| Crystal | Space group | Theory | Result |
|---|---|---|---|
| YVN2 | P63/mmc | r²SCAN | mean Bader charge (Y) 1.84 e; mean Bader charge (V) 1.61 e; mean Bader charge (N) -1.73 e |
| Pd4Cu7Au | P-3m1 | r²SCAN | mean Bader charge (Pd) -0.27 e; mean Bader charge (Cu) 0.21 e; mean Bader charge (Au) -0.41 e |
| ordered Zr0.5Ti0.5Al | P4/mmm | r²SCAN | mean Bader charge (Zr) 0.75 e; mean Bader charge (Ti) 0.78 e; mean Bader charge (Al) -0.76 e |
| Mg3PN | Pm-3m | r²SCAN | mean Bader charge (Mg) 1.67 e; mean Bader charge (P) -2.48 e; mean Bader charge (N) -2.54 e |
| La2Au3Zn4Sn | P-4m2 | r²SCAN | mean Bader charge (La) 1.63 e; mean Bader charge (Au) -1.19 e; mean Bader charge (Zn) 0.12 e; mean Bader charge (Sn) -0.16 e |
| Zr5PdZn4 | P4/mmm | r²SCAN | mean Bader charge (Zr) 1.18 e; mean Bader charge (Pd) -1.53 e; mean Bader charge (Zn) -1.09 e |
| La6RuIr2Au | R3 | r²SCAN | mean Bader charge (La) 1.21 e; mean Bader charge (Ru) -1.82 e; mean Bader charge (Ir) -1.97 e; mean Bader charge (Au) -1.48 e |
| Sr2La6Cu3TiO16 | Cmmm | r²SCAN+U | mean Bader charge (Sr) 1.60 e; mean Bader charge (La) 2.11 e; mean Bader charge (Cu) 1.17 e; mean Bader charge (Ti) 2.33 e; mean Bader charge (O) -1.36 e |
| Zr2Pt | I4/mcm | r²SCAN | mean Bader charge (Zr) 0.98 e; mean Bader charge (Pt) -1.96 e |
| La2YNi2 | Cmmm | r²SCAN | mean Bader charge (La) 0.99 e; mean Bader charge (Y) 0.35 e; mean Bader charge (Ni) -1.17 e |
| ScTiZn2 | Fm-3m | r²SCAN | mean Bader charge (Sc) 1.44 e; mean Bader charge (Ti) 0.97 e; mean Bader charge (Zn) -1.20 e |
| Sc3RhIn3Si2 | P-62m | r²SCAN | mean Bader charge (Sc) 1.52 e; mean Bader charge (Rh) -1.45 e; mean Bader charge (In) -0.03 e; mean Bader charge (Si) -1.51 e |
| PtCu6Au5 | Immm | r²SCAN | mean Bader charge (Pt) -0.48 e; mean Bader charge (Cu) 0.36 e; mean Bader charge (Au) -0.33 e |
| BaCaAu5Si2 | P4/mmm | r²SCAN | mean Bader charge (Ba) 1.43 e; mean Bader charge (Ca) 1.46 e; mean Bader charge (Au) -0.97 e; mean Bader charge (Si) 0.97 e |
| Hf6RhTe2 | P-62m | r²SCAN | mean Bader charge (Hf) 0.97 e; mean Bader charge (Rh) -2.39 e; mean Bader charge (Te) -1.72 e |
| Sr2CaRh3O8 | R3m | r²SCAN | mean Bader charge (Sr) 1.57 e; mean Bader charge (Ca) 1.57 e; mean Bader charge (Rh) 1.39 e; mean Bader charge (O) -1.11 e |
| Zn3GaAl3 | P63/m | r²SCAN | mean Bader charge (Zn) -0.26 e; mean Bader charge (Ga) -0.66 e; mean Bader charge (Al) 0.48 e |
| Ti2MnPt9 | P4/mmm | r²SCAN | mean Bader charge (Ti) 1.70 e; mean Bader charge (Mn) 1.10 e; mean Bader charge (Pt) -0.50 e |
| YbYV2O8 | I-4m2 | r²SCAN | mean Bader charge (Yb) 2.26 e; mean Bader charge (Y) 2.31 e; mean Bader charge (V) 2.27 e; mean Bader charge (O) -1.14 e |
| Rb2NaFeF6 | Fm-3m | r²SCAN+U | mean Bader charge (Rb) 0.91 e; mean Bader charge (Na) 0.90 e; mean Bader charge (Fe) 2.12 e; mean Bader charge (F) -0.81 e |
| SrRuAsF | P4/nmm | r²SCAN | mean Bader charge (Sr) 1.60 e; mean Bader charge (Ru) -0.22 e; mean Bader charge (As) -0.51 e; mean Bader charge (F) -0.87 e |
| CaYCuTe2S | Cmcm | r²SCAN | mean Bader charge (Ca) 1.52 e; mean Bader charge (Y) 1.88 e; mean Bader charge (Cu) 0.25 e; mean Bader charge (Te) -1.16 e; mean Bader charge (S) -1.32 e |
| SrPt3Ga4 | P4/mmm | r²SCAN | mean Bader charge (Sr) 1.44 e; mean Bader charge (Pt) -1.31 e; mean Bader charge (Ga) 0.62 e |
| Cu7ZnAl4 | P-1 | r²SCAN | mean Bader charge (Cu) -0.75 e; mean Bader charge (Zn) -0.13 e; mean Bader charge (Al) 1.35 e |